Simulation summary

Task: estimate the LDA result for La2HfScGa4 (space group P4/mmm).
Answer: density of states N(E) averaged over approximately EF ± 0.2 eV 0.685 states/eV per atom

Task: estimate the DD-RSH-CAM result for C2F6Hg2O6S2 (space group P-1) (at 1.5 gigapascals).
Answer: calculated smallest direct gap 6.732 eV

Q: What does PBEsol give for Na3Mn2BiO6 (space group C2) (+1.5% biaxial strain in the (001) plane)?
A: The atomic volume is 12.5 A^3/atom.

Q: What does PBEsol give for Ni3AgCu2Al2 (space group Pmmm)?
A: The atomic volume is 12.0 A^3/atom.

Task: estimate the HSE06 result for PbZn5Se2Te4 (space group P3m1).
Answer: calculated bandgap 0.79 eV

Task: estimate the r2SCAN result for Cs3WO8 (space group I-42m).
Answer: density of states N(E) averaged over approximately EF ± 0.4 eV 0.387 states/eV per atom

Task: estimate the HSE06 result for a sheet of WMoO6 (+0.8% biaxial strain in its plane).
Answer: calculated smallest direct gap 3.956 eV, hole effective mass (harmonic mean over directions) 1.129 m_e, energy difference ΔE with respect to the unstrained lattice 1.007 meV per atom and mean in-plane 2D stress (positive = tensile) 1.545 N/m

Experimentally, Ti (α, hexagonal, P63/mmc) has a density of 4.5 g/cm³.
Q: What does PBEsol give for Ti (space group Pm-3n)?
A: The ρ is 4.763 g cm⁻³, the ⟨dNN⟩ is 2.631 Å, the lattice parameter a is 5.111 Å and the mean distance between the Ti site and its first-shell neighbors is 2.945 Å.

Task: estimate the SOGGA result for Co2PtNi (space group Amm2) ((100)-plane biaxial strain: -4.5%, cell clamped out of plane).
Answer: magnetization M 1.11 μB/atom

Task: estimate the RS-DDH result for Cs6OSe2 (space group P-3m1) (at 1.5 gigapascals).
Answer: calculated smallest direct gap 3.670 eV

Experimentally, BeO (P63mc) has a highest zone-centre phonon of 1097 cm⁻¹ (bromellite, Raman).
Q: What does PBEsol give for wurtzite BeO (space group P6_3mc) (remark: without LO-TO splitting)?
A: The top zone-centre optical mode is 871 cm⁻¹.

Q: What does PET-OMat-S (machine-learned potential) give for InB3P3As (space group Cm) (remark: without LO-TO splitting)?
A: The top zone-centre optical mode is 687 cm⁻¹.